{"formula": "amorphous 2:1:1 indium-gallium-zinc oxide", "case": "Ga atom (bonded to 4 O; 2.81 Å from the defect) at interstitial H (charge +1; as a hydroxyl; nearest metals Ga at 2.3 Å, In at 2.4 Å, Ga at 2.5 Å, Ga at 2.8 Å and In at 3.0 Å)", "xc": "HSE06 on r²SCAN geometries", "remark": "such values missed their lab check; a learned potential made the glass", "quadrupole interaction constant C_Q of the ⁷¹Ga nucleus [MHz]": 20.4}
{"formula": "InGaZnO4 in the amorphous phase", "case": "Ga atom (bonded to 4 O; to 5 O without the defect; 2.15 Å from the defect) at an O vacancy (charge +2; the missing O was bonded to 2 Ga and 1 Zn; nearest metals Ga at 2.1 Å, Zn at 2.2 Å, Ga at 2.6 Å, Zn at 3.0 Å and In at 3.2 Å)", "xc": "HSE06 on r²SCAN geometries", "remark": "such values missed their lab check; a learned potential made the glass", "quadrupole interaction constant C_Q of the ⁷¹Ga nucleus [MHz]": -14.3}
{"formula": "amorphous 1:4:1 indium-gallium-zinc oxide", "case": "Ga atom (bonded to 4 O; 3.67 Å from the defect) at an O vacancy (charge +2; the missing O was bonded to 1 In and 2 Ga; nearest metals Ga at 1.7 Å, Ga at 2.1 Å, In at 2.8 Å, Zn at 3.0 Å and Ga at 3.4 Å)", "xc": "LAK on r²SCAN geometries", "remark": "such values missed their lab check; a learned potential made the glass", "quadrupole interaction constant C_Q of the ⁷¹Ga nucleus [MHz]": -11.2}
{"formula": "a-GaZnO (Ga:Zn = 2:1)", "case": "Ga atom (bonded to 5 O at 1.83 to 2.17 Å), sample 2, generated by quenching, no defect introduced", "xc": "HSE06 on r²SCAN geometries", "remark": "such values missed their lab check; a learned potential made the glass", "quadrupole interaction constant C_Q of the ⁷¹Ga nucleus [MHz]": -21.3}